First-principles data

MACE-MPA-0+D3(BJ) (machine-learned potential) run on PbZnTe2 (space group R3m) finished: single-crystal elastic constant C44 = 5.96 GPa, ν_VRH = 0.335
PET-OMAD-S (machine-learned potential) run on Y6AlSb2 (space group P-62m) finished: single-crystal elastic constant C44 = 42.50 GPa, ν_VRH = 0.281, longitudinal sound velocity vl (polycrystalline) = 4.152 km s⁻¹, polycrystalline shear wave velocity = 2.293 km s⁻¹, Debye temperature derived from elastic moduli = 252.9 K